Formula & Case & Method & Remark & Electronic energy change of the reaction, ΔE [eV] & ΔG$_{rxn}$ (200 °C, each gas at 1 bar) [eV] & ΔG$_{rxn}$ (300 °C, each gas at 1 bar) [eV] & ΔG$_{rxn}$ (400 °C, each gas at 1 bar) [eV] \\
\hline
reaction Ru(C6H6)(chd)(g) + 24 O3(g) → Ru(s) + 12 CO2(g) + 7 H2(g) + 24 O2(g) & chd: 1,3-cyclohexadiene & rev-vdW-DF2 & this method missed its lab check, putting depositions too far uphill & -79.67 & -92.25 & -94.71 & -97.14 \\
overall ALD reaction Mo(CH$_2$CHCHCH$_2$)$_3$(g) + 3 CH$_3$CH$_2$OH(g) → Mo(s) + 3 CH$_3$CHO(g) + 6 C$_2$H$_4$(g) & - & r2SCAN+rVV10//rev-vdW-DF2 & this method missed its lab check, putting depositions too far uphill & 3.31 & -1.43 & -2.31 & -3.17 \\
reaction Rh(C2H4)2Cp(g) + 20 O3(g) → Rh(s) + 9 CO2(g) + 9/2 H2(g) + 20 O2(g) + 2 H2O(g) & - & r2SCAN+rVV10//rev-vdW-DF2 & this method missed its lab check, putting depositions too far uphill & -76.37 & -86.21 & -88.18 & -90.12 \\